DFT results

Crystal	Symmetry	Case	Theory	Result
GaN (gallium nitride)	#186	wurtzite structure, in biaxial tension in (10-10), equal strains in the plane, free along its normal	r2SCAN meta-GGA	volume change (at 0.8% biaxial strain) 1.1 %; volume change (at 2% biaxial strain) 2.8 %; volume change (at 4% biaxial strain) 5.7 %; volume change (at 6% biaxial strain) 8.7 %; volume change (at 8% biaxial strain) 11.9 %; volume change (at 10% biaxial strain) 15.0 %
Si (silicon)	#227	in tension along [111], other stresses relaxed	r2SCAN meta-GGA	volume change (at 15% tensile strain) 11.6 %; volume change (at 17.5% tensile strain) 13.8 %; volume change (at 20% tensile strain) 15.9 %; volume change (at 22.5% tensile strain) 18.1 %
AlN (aluminum nitride)	#186	ordered Y-for-Al substitution (1 per 6 Al sites), wurtzite structure, neutral Al5YN6 cell of symmetry P31m, in shear on (10-10) along [-12-10], other stresses relaxed	r2SCAN meta-GGA	volume change (at 21% shear strain) -1.5 %; volume change (at 24.5% shear strain) -2.1 %; volume change (at 28% shear strain) -3.0 %; volume change (at 31.5% shear strain) -4.0 %
Ge	Fd-3m	under a constant hydrostatic pressure of 8 GPa, in shear on (111) along [11-2], other stresses relaxed, stress and strain counted from the hydrostatic state	r2SCAN meta-GGA	volume change (at 1.4% shear strain) 0.0 %; volume change (at 3.5% shear strain) 0.0 %; volume change (at 7% shear strain) -0.1 %; volume change (at 10.5% shear strain) -0.2 %; volume change (at 14% shear strain) -0.4 %; volume change (at 17.5% shear strain) -0.7 %